DFT results

formula  symmetry  system  theory  mean nearest-neighbour (NN) spacing [Å]  film thickness measured between the outermost atomic centers [Å]  minimum distance between any two atoms [Å]
KMgNiO6I  P312  (11-20) surface, 5.2 Å film  r2SCAN  1.956  3.778  1.752
ScNbCo2Sb2  R3m  (11-20) surface, 8.3 Å film  LDA  2.434  6.659  2.309